Simulation summary

formula	space group	theory	surface energy per unit area [J m⁻²]
orthorhombic Y$_{2}$AlH$_{2}$(010) surface	Cmcm	r2SCAN	0.85